We ran r2SCAN with HSE06 band edges on AlMg on amorphous SiO2 (remark: a learned potential made the glass; doubtful) and found that its hole barrier is 5.68 eV.

When hexagonal La(0001)/BP(111)B is calculated with r2SCAN+rVV10, the shortest distance across is 2.98 Å and the interface dipole is -1.58 eV.

When NbP(101)/BeO(11-20) is calculated with r2SCAN+rVV10, the shortest distance across is 2.33 Å and the interface dipole is 0.543 eV.

When P63/mmc AuSn(10-10) on R3m InSe(0001) is calculated with r2SCAN+rVV10 (remark: this method failed a lab check: work of separation), the work of separation is 0.304 J/m².

When Ta(100)/GeSe(100) is calculated with r2SCAN+rVV10, the shortest distance across is 2.48 Å and the interface dipole is 0.283 eV.

When PtSi(100)/tetragonal ZrO2(001) is calculated with r2SCAN+rVV10, the shortest distance across is 1.68 Å and the interface dipole is 0.824 eV.

When Bi2In4S9(001)/GaAs(110) is calculated with r2SCAN+rVV10, the work of separation is 1.00 J/m², the shortest distance across is 2.31 Å and the interface dipole is 0.0864 eV.

When P-3m1 SrMg2As2(0001) on F-43m ZnSe(111)A, fit 2 is calculated with r2SCAN+rVV10 with HSE06 band edges, the valence offset (film less substrate) is 0.282 eV and the conduction offset (film less substrate) is -0.202 eV.

We ran r2SCAN+rVV10 on NbRh3(110)/CaF2(110) and found that its shortest distance across is 2.13 Å and its interface dipole is 1.91 eV.

We ran r2SCAN+rVV10 with HSE06 band edges on Zr2Se(010)/ZrS2(0001) (remark: this method failed a lab check: a barrier's change between two metals on one substrate) and found that its electron barrier is 0.148 eV and its hole barrier is 1.52 eV.

When VTc(100)/LaAsTe(101) is calculated with r2SCAN+rVV10 with HSE06 band edges (remark: this method failed a lab check: a barrier's change between two metals on one substrate), the electron barrier is 0.251 eV and the hole barrier is 0.204 eV.

We ran r2SCAN+rVV10 with HSE06 band edges on the GaS/In2Se3-up vdW heterojunction (remark: this method failed a lab check: barrier for holes) and found that its hole barrier from the lower sheet into the upper is -0.00457 eV.